First-principles data

## monoclinic Ti$_{3}$C$_{2}$N (C2/m)
r²SCAN results
unit-cell parameter a: 5.254 Å
b lattice parameter: 9.120 Å
cell parameter along the c axis: 3.035 Å

## rhombohedral TaNi$_{3}$ (R-3m), (0001) facet, t$_{film}$ = 6.4 Å
HSE results
DOS near E$_{F}$ (about ±0.2 eV): 0.513 states/eV per atom